First-principles data

orthorhombic SrZrO$_{3}$ (Pnma, orthorhombic); r²SCAN; largest eigenvalue of κ$_{lat}$ (r2SCAN, phonon BTE, T = 600 K) 2.23 W m-1 K-1
Sr5P8 (C2/m); r²SCAN; largest eigenvalue of κ$_{lat}$ (r2SCAN, phonon BTE, T = 600 K) 1.24 W m-1 K-1
DyRu2B (Pnma), temperature: 600; r²SCAN (remark: without scattering by electrons; metallic, and in good metals electrons carry most of the heat; the lattice part leaves out scattering by electrons, so may be too high); largest eigenvalue of κ$_{lat}$ (r2SCAN, phonon BTE, T = 600 K) 6.00 W m-1 K-1; isotopically pure average lattice thermal conductivity at 600 K (r2SCAN, BTE) 4.68 W m-1 K-1; a-axis lattice thermal conductivity at 600 K (r2SCAN, phonon BTE) 3.69 W m-1 K-1; κ$_{lat}$,b (600 K, BTE, r2SCAN) 6.00 W m-1 K-1; κ$_{ph}$ ∥ c (600 K, BTE, r2SCAN) 3.74 W m-1 K-1